| Crystal | Space group | Theory | Result |
|---|---|---|---|
| platinum manganese | P4/mmm | r²SCAN, with independent particles | imaginary refractive index k of the film at 193 nm 1.86; film n at 193 nm 1.43; film thickness required to reach an optical density of 3 at 193 nm 59 nm |
| BiIn4Te3 | I4/mmm | r²SCAN, with independent particles | imaginary refractive index k of the film at 193 nm 1.77; film n at 193 nm 1.21 |
| La3SiN4F | Pnma | r²SCAN with the gap of HSE06, with independent particles | imaginary refractive index k of the film at 193 nm 1.28; film n at 193 nm 2.40 |
| Nd5Mg2 | C2/c | r²SCAN, with independent particles | imaginary refractive index k of the film at 193 nm 1.75; film n at 193 nm 0.80 |
| Sr2Pd3Bi5 | Cmc21 | r²SCAN+rVV10, with independent particles | imaginary refractive index k of the film at 193 nm 1.90; film n at 193 nm 1.18 |
| Sr3CaAu | Cm | r²SCAN, with independent particles | imaginary refractive index k of the film at 193 nm 1.15; film n at 193 nm 1.02; film thickness required to reach an optical density of 3 at 193 nm 97 nm |
| YAgGa | C2/m | r²SCAN, with independent particles | imaginary refractive index k of the film at 193 nm 1.99; film n at 193 nm 1.23 |
| Sr2Ca6Ir | Fm-3m | r²SCAN, with independent particles | imaginary refractive index k of the film at 193 nm 1.07; film n at 193 nm 0.88; film thickness required to reach an optical density of 3 at 193 nm 105 nm |
| LaSm2Co | Pnma | r²SCAN, with independent particles | imaginary refractive index k of the film at 193 nm 1.77; film n at 193 nm 0.84 |
| orthorhombic bismuth chromite | - | r²SCAN+U with the gap of HSE06, with independent particles | imaginary refractive index k of the film at 193 nm 1.81; film n at 193 nm 2.96 |
| HfBi | Cmcm | r²SCAN, with independent particles | imaginary refractive index k of the film at 193 nm 2.71; film n at 193 nm 1.42; film thickness required to reach an optical density of 3 at 193 nm 40 nm |
| double perovskite Ca2InOsO6 | - | r²SCAN with the gap of HSE06, with independent particles | imaginary refractive index k of the film at 193 nm 0.44; film n at 193 nm 2.25 |
| La2MgIn8 | P4/mmm | r²SCAN, with independent particles | imaginary refractive index k of the film at 193 nm 1.96; film n at 193 nm 0.58; film thickness required to reach an optical density of 3 at 193 nm 60 nm |
| Sc3MgCd4 | P4/mmm | r²SCAN, with independent particles | imaginary refractive index k of the film at 193 nm 1.96; film n at 193 nm 0.76; film thickness required to reach an optical density of 3 at 193 nm 59 nm |
| In3Te2Se2 | C2/m | r²SCAN+rVV10, with independent particles | imaginary refractive index k of the film at 193 nm 1.93; film n at 193 nm 1.25; film thickness required to reach an optical density of 3 at 193 nm 57 nm |
| Cr3C2 | Pnma | r²SCAN, with independent particles | imaginary refractive index k of the film at 193 nm 2.58; film n at 193 nm 2.08 |
| bcc elemental antimony | - | r²SCAN+rVV10, with independent particles | imaginary refractive index k of the film at 193 nm 2.28; film n at 193 nm 0.52 |
| Co4Ir5 | Immm | r²SCAN, with independent particles | imaginary refractive index k of the film at 193 nm 1.89; film n at 193 nm 1.04 |
| Ca4InGe4 | C2/c | r²SCAN, with independent particles | imaginary refractive index k of the film at 193 nm 1.88; film n at 193 nm 1.12 |
| PdIrO4 | P2/m | r²SCAN, with independent particles | imaginary refractive index k of the film at 193 nm 1.52; film n at 193 nm 1.75; film thickness required to reach an optical density of 3 at 193 nm 70 nm |
| cubic Laves phase TiCo2 | - | r²SCAN, with independent particles | imaginary refractive index k of the film at 193 nm 2.10; film n at 193 nm 0.93; film thickness required to reach an optical density of 3 at 193 nm 54 nm |
| BaMgO2 | P3_121 | r²SCAN with the gap of HSE06, with independent particles | imaginary refractive index k of the film at 193 nm 0.39; film n at 193 nm 2.31 |
| MgZr2 | R-3m | r²SCAN, with independent particles | imaginary refractive index k of the film at 193 nm 1.89; film n at 193 nm 0.99 |
| KAg2As2 | I4/mmm | r²SCAN, with independent particles | imaginary refractive index k of the film at 193 nm 1.64; film n at 193 nm 1.62 |